Simulation summary

Q: What does HSE03 give for a free-standing 2D crystal of ReMo4S8Se2 in Cm, #8 (1 layer)?
A: The theoretical band gap is 0.00 eV.

Task: estimate the DFT-r2SCAN result for a free-standing 2D crystal of BiSbSTe2.
Answer: theoretical band gap 1.08 eV

Q: What does HSE12s+SOC give for GaBNP in P3m1, #156?
A: The theoretical band gap is 1.42 eV.

Q: What does HSEsol give for the Ga2MoTi3(110) surface in P4/mmm, #123 (4.5 Å film)?
A: The theoretical band gap is 0.00 eV.

Task: estimate the HSEsol result for Sr2GeAs2 in P2_1/c, #14.
Answer: theoretical band gap 0.92 eV

Q: What does DFT-HSE06 give for the AlMo4S8(001) surface in I-4m2, #119 (9.7 Å film)?
A: The theoretical band gap is 0.74 eV.

Q: What does DFT-PBEsol give for AuBi2Sb in R-3m?
A: The theoretical band gap is 0.00 eV.

Q: What does DFT-HSE06 give for the IrTa(001) surface in I4_1/amd, #141 (10.4 Å film)?
A: The theoretical band gap is 0.00 eV.

Task: estimate the DFT-HSE06 result for a (110) surface slab of ThSe (about 10 Å thick, with Y for the outermost Th).
Answer: theoretical band gap 0.00 eV

Q: What does DFT-r2SCAN give for a (10-10) film of CrIr5 (about 12 Å thick ({11-20} on the underlying hexagonal axes), with Ni for the outermost Ir)?
A: The theoretical band gap is 0.00 eV.

Task: estimate the DFT-HSE06 result for Mg3Se2S in Pm, #6.
Answer: theoretical band gap 3.79 eV

Q: What does DFT-HSE06 give for AlZr3C in Cmcm, #63?
A: The theoretical band gap is 0.00 eV.